Simulation summary

Formula  Symmetry  System  Functional  Remark  Result
In3GaSbAs3  Amm2  biaxially strained by +1.2% in the (100) plane  SevenNet-0 (machine-learned potential)  -  E_strained − E_unstrained 1.881 meV atom⁻¹; mean in-plane normal stress in the tension-positive convention 0.837 GPa
Be2SnSiP4  I-4  under biaxial strain of +3% in the (001) plane, other dimensions fixed  optB86b-vdW  -  E_strained − E_unstrained 18.88 meV atom⁻¹; mean in-plane normal stress in the tension-positive convention 5.214 GPa
K2HgSnSe4  I-42m  biaxially strained by +3% in the (001) plane  PET-MAD-S 1.6 (machine-learned potential)  -  E_strained − E_unstrained 6.962 meV atom⁻¹; mean in-plane normal stress in the tension-positive convention 1.229 GPa
PbSiGe2  C2/m  +2% uniaxial strain parallel to [010]  DFT-HSE06  -  E_strained − E_unstrained 3.196 meV atom⁻¹; tension-positive uniaxial stress 1.982 GPa
ScTaO4  I-4m2  -0.75% uniaxial strain along [001]  DFT-r2SCAN  -  E_strained − E_unstrained 0.373 meV atom⁻¹; tension-positive uniaxial stress -1.027 GPa
MgZn4S4Se  R3m  biaxially strained by +1% in the (0001) plane  DFT-PBEsol  -  E_strained − E_unstrained 1.729 meV atom⁻¹; mean in-plane normal stress in the tension-positive convention 1.338 GPa
BiSbSTe2  Cm  +1% uniaxial strain parallel to [010]  r²SCAN+D3(BJ)  -  E_strained − E_unstrained 0.584 meV atom⁻¹; tension-positive uniaxial stress 0.610 GPa
MgPb5SSe5  P2/m  under biaxial strain of +4.5% in the (001) plane, other dimensions fixed  DFT-r2SCAN  -  E_strained − E_unstrained 34.42 meV atom⁻¹; mean in-plane normal stress in the tension-positive convention 3.914 GPa
scheelite-type ScVO4  I41/a  +1.5% biaxial strain in the (001) plane  PBEsol+U  -  E_strained − E_unstrained 4.515 meV atom⁻¹; mean in-plane normal stress in the tension-positive convention 4.774 GPa
ordered In0.4Al0.6N  R3m  biaxially strained by +2% in the (0001) plane  SevenNet-0+D3(BJ) (machine-learned potential)  -  E_strained − E_unstrained 10.98 meV atom⁻¹; mean in-plane normal stress in the tension-positive convention 6.853 GPa
AgTlSe2  R-3m  biaxially strained by +2.4% in the (11-20) plane  WC  doubtful  E_strained − E_unstrained 6.789 meV atom⁻¹
NaGeO6I  P312  under biaxial strain of -3% in the (0001) plane, other dimensions fixed  PET-OMat-S (machine-learned potential)  -  E_strained − E_unstrained 23.56 meV atom⁻¹; mean in-plane normal stress in the tension-positive convention -10.12 GPa
C40 VSi2  P6222  +0.75% shear strain between [11-20] and [1-100]  SevenNet-l3i5 (machine-learned potential)  -  E_strained − E_unstrained 0.174 meV atom⁻¹; stress in shear 0.574 GPa
cubic CdO2  -  biaxially strained by -3.6% in the (110) plane  DFT-PBEsol  -  E_strained − E_unstrained 15.93 meV atom⁻¹; mean in-plane normal stress in the tension-positive convention -5.697 GPa
NbPt2  Immm  +0.8% biaxial strain in the (001) plane  PET-MAD-S 1.6 (machine-learned potential)  -  E_strained − E_unstrained 2.337 meV atom⁻¹; mean in-plane normal stress in the tension-positive convention 2.872 GPa
Ta4Nb3  P6/mmm  biaxially strained by -2.4% in the (0001) plane  MACE-MPA-0 (machine-learned potential)  -  E_strained − E_unstrained 26.69 meV atom⁻¹; mean in-plane normal stress in the tension-positive convention -10.18 GPa
Mg3BN3  P4/mmm  biaxially strained by -2% in the (001) plane  DFT-r2SCAN  -  E_strained − E_unstrained 8.808 meV atom⁻¹; mean in-plane normal stress in the tension-positive convention -6.667 GPa
BaS3  P-42_1m  under biaxial strain of +1.5% in the (001) plane, other dimensions fixed  DFT-r2SCAN  -  E_strained − E_unstrained 3.012 meV atom⁻¹; mean in-plane normal stress in the tension-positive convention 1.385 GPa
hawleyite (CdS)  -  +0.5% uniaxial strain parallel to [001]  rVV10  -  E_strained − E_unstrained 0.037 meV atom⁻¹; tension-positive uniaxial stress 0.120 GPa
CdCN2  R-3m  -0.75% uniaxial strain parallel to [11-20]  optB86b-vdW  -  E_strained − E_unstrained 0.260 meV atom⁻¹; tension-positive uniaxial stress -0.600 GPa
MgZn2O3  P3m1  biaxially strained by +3% in the (0001) plane  PET-OMAD-S+D3(BJ) (machine-learned potential)  -  E_strained − E_unstrained 15.48 meV atom⁻¹; mean in-plane normal stress in the tension-positive convention 7.048 GPa
CaO2  Cmcm  biaxially strained by +1.5% in the (001) plane  PET-OMat-S (machine-learned potential)  -  E_strained − E_unstrained 2.587 meV atom⁻¹; mean in-plane normal stress in the tension-positive convention 1.815 GPa
orthorhombic Cu2GeSe3  Imm2  +0.5% biaxial strain in the (010) plane  DFT-HSE06  -  E_strained − E_unstrained 0.413 meV atom⁻¹; mean in-plane normal stress in the tension-positive convention 0.598 GPa
ZnAl2Se4  P-42m  +1.5% uniaxial strain parallel to [110]  SevenNet-l3i5 (machine-learned potential)  -  E_strained − E_unstrained 1.196 meV atom⁻¹; tension-positive uniaxial stress 1.035 GPa